Compound & System & Method & Remark & Result \\
\hline
clean Si(001)-2×1 & band of the bend of SiH bonded to Ge and two Si (2 modes per cell) at the reacting site after the step SiHCl3(g) → SiCl3* + H* (at the two atoms of one dimer (bare Si and bare Ge)), 2.4 nm² cell & GGA-PBEsol & not checked against measurements; the product may have lower forms; rough, from few k-points & sum of the two in-plane components of the infrared intensity per cell 510 km/mol \\
gas-phase dissociative ionization e⁻ + MgCp(OtBu) → MgCp + OtBu⁺ (rearranged) + 2 e⁻ & - & ωB97M-V//ωB97X-D3(BJ) & not checked against measurements & 0 K thermochemical threshold energy 10.04 eV \\